DFT results

compound	space group	system	measured	theory	remark	surface energy [J/m²]
Y₄ZnGa₃ (100) surface	Imm2, orthorhombic	4.0 Å thick	-	HSE	doubtful: it includes the strain energy of another functional's geometry	1.24
MgPb₂S₂Se (11-20) surface	P3m1, trigonal	6.1 Å thick	-	PET-OMat-S (machine-learned potential)	-	0.48
Sr₂HgAsSb (110) surface	Cmc2₁, orthorhombic	8.8 Å thick	-	HSEsol	doubtful: it includes the strain energy of another functional's geometry	0.76
KNaTeBr6	P312	(11-20) surface, 14.7 Å film	-	r2SCAN+rVV10	-	0.30
RuCo4Al5	P4/mmm	(101) surface, 11.2 Å film	-	r²SCAN	doubtful	2.63
Hf₅C₄N (100) surface	C2/m, monoclinic	4.7 Å thick	-	PET-MAD-S 1.6 (machine-learned potential)	-	4.31
Y₂RhNiAl (100) surface	Imm2, orthorhombic	4.1 Å thick	-	HSE	doubtful: it includes the strain energy of another functional's geometry	1.33
PdCu₈ (100) surface	I4/mmm, tetragonal	7.6 Å thick	-	r²SCAN	-	1.81
Sr₄BiTe₂Br (100) surface	I4/mmm, tetragonal	13.2 Å thick	-	AM05	doubtful: it includes the strain energy of another functional's geometry	0.33
beta-B₂O₃ (010) surface	Cmc2₁, orthorhombic	4.6 Å thick	B2O3 (phase not stated): mean surface energy 0.096 J/m² (solid)	r²SCAN	doubtful: it includes the strain energy of another functional's geometry	0.66
V₄Al₃ (100) surface	I4/mmm, tetragonal	4.7 Å thick	-	GGA-PBEsol	-	2.49
HgAsP (11-20) surface	P3m1, trigonal	10.5 Å thick	-	mBEEF	doubtful: it includes the strain energy of another functional's geometry	0.38
CaPdIn₂ (001) surface	Cmcm, orthorhombic	3.9 Å thick	-	MACE-MPA-0 (machine-learned potential)	-	0.88
La₂RuFeSi₄ (010) surface	Amm2, orthorhombic	4.2 Å thick	-	GGA-PBEsol	-	1.76
Ba₂CdZnO₂S₂ (11-20) surface	P3m1, trigonal	10.2 Å thick	-	r²SCAN	-	0.51
ZrTi₃N₄ (100) surface	I4/mmm, tetragonal	8.6 Å thick	-	HSE	doubtful: it includes the strain energy of another functional's geometry	1.38
Li6UO6	R-3m	(10-11) surface, 5.2 Å film	-	r2SCAN+SOC	-	0.53
MoCoNi₂ (001) surface	Cmcm, orthorhombic	6.2 Å thick	-	HSE	doubtful: it includes the strain energy of another functional's geometry	2.48
Bi3TeSe3	P21/m	(010) surface, 10.1 Å film	-	HSE	doubtful: it includes the strain energy of another functional's geometry	0.17
ScIn3S6	P21/m	(010) surface, 5.7 Å film	-	DFT-LDA	doubtful: it includes the strain energy of another functional's geometry	0.64
Zr₄AgZn (110) surface	P4/mmm, tetragonal	9.2 Å thick	-	HSE	doubtful: it includes the strain energy of another functional's geometry	1.83
InAl3P4	Cm	(010) surface, 5.9 Å film	-	HSE	-	0.86
VMo₄Si₃ (101) surface	I4/mcm, tetragonal	6.4 Å thick	-	SevenNet-l3i5 (machine-learned potential)	-	2.25
RbBa₂TaO₅ (010) surface	Immm, orthorhombic	12.9 Å thick	-	MACE-MPA-0 (machine-learned potential)	-	0.70
half-Heusler HfRhAs (110) surface	-	12.7 Å thick	-	GGA-PBEsol	-	1.94
Ag₄Al₇ (001) surface	C2/m, monoclinic	6.6 Å thick	-	BEEF-vdW	doubtful: it includes the strain energy of another functional's geometry	0.97
In₂Ga₃PAs₄ (010) surface	Imm2, orthorhombic	10.2 Å thick	-	GGA-PBEsol	-	0.66
SrTiO₃ (010) surface	P2₁/m, monoclinic	7.7 Å thick	-	SCAN	doubtful: it includes the strain energy of another functional's geometry	0.86
WFe₂Al (110) surface	P4/mmm, tetragonal	12.1 Å thick	-	BLYP	doubtful: it includes the strain energy of another functional's geometry	1.79
Ag	Fm-3m	(311) surface, 4.9 Å film	Ag (Fm-3m): mean surface energy 1.13 J/m² (solid-vapor interface)	r2SCAN+SOC	doubtful: it includes the strain energy of another functional's geometry	1.06
Ni₂Cu₃Al₃ (10-10) surface	P-62m, hexagonal	11.2 Å thick	-	GGA-PBEsol	-	2.10
Mn₄FeNi₅ (110) surface	C2/m, monoclinic	7.7 Å thick	-	HSE	doubtful: it includes the strain energy of another functional's geometry	1.86